Simulation summary

A-Gd₂O₃; DFT-r2SCAN; ρ: 8.48 g/cm³; energy above the lowest-energy combination of other phases: 30 meV per atom; E_coh: 7.00 eV atom⁻¹ [expt.: Gd2O3 (phase not stated): density 7.41 g/cm³ (theoretical (fully dense))]
WLiO₂ (P1̄); DFT-r2SCAN; V/N: 9 A^3/atom
In₂ZnGeN₄ (Pc); DFT-r2SCAN; ρ: 6.60 g/cm³; energy above the lowest-energy combination of other phases: 16 meV per atom; E_coh: 3.86 eV atom⁻¹
Sr₁₂Tl₁₁LiBr₂₄Cl₁₂ (Cm); r²SCAN+rVV10; formation enthalpy: -2.0 eV atom⁻¹
CdBe3S4 (P21); r²SCAN+rVV10; ρ: 3.37 g/cm³; energy above the lowest-energy combination of other phases: 33 meV per atom; E_coh: 4.25 eV atom⁻¹
Rh₂NaO₄ (Pmmn); DFT-r2SCAN; bulk modulus B0: 84 GPa
Cu15B16HSe31S (P1); r²SCANh; formation enthalpy: -0.2 eV atom⁻¹
K₁₅N₁₆HO₁₆F₃₂ (Cm); r²SCANh; formation enthalpy: -1.4 eV atom⁻¹